DFT results

When one Ar atom in amorphous InGaZnO4 (at one cell's lowest site, centred 1.24 Å from the nearest atom of the undisturbed glass, closest contact Ar to O 2.67 Å, at rest) is calculated with r2SCAN+rVV10 (remark: a learned potential made the glass; bonds of the glass change), the Bader charge of Ar is -0.03 e, the largest displacement of an atom of the glass is 1.48 Å, the strain energy of the glass is 0.42 eV and the strain energy that stays once the gas is removed is 0.06 eV. We ran r2SCAN+rVV10 on one Ar atom in amorphous Hf2Si2O5N2 (at one cell's bottleneck, in a ring of 1 Hf, 5 Si, 4 N and 2 O atoms, centred 2.06 Å from the nearest atom of the undisturbed glass, closest contact Ar to O 2.43 Å, at the transition state) (remark: a learned potential made the glass) and found that its Bader charge of Ar is -0.04 e, its largest displacement of an atom of the glass is 0.38 Å and its strain energy of the glass is 1.06 eV. We ran r²SCAN on the Ar interstitial in NTi₂ (space group P4₂/mnm, No. 136) (energetically preferred site, Ar with 6 Ti and 6 N neighbors) and found that its Bader charge of Ar is -0.39 e and its Bader volume of Ar is 14.0 Å³.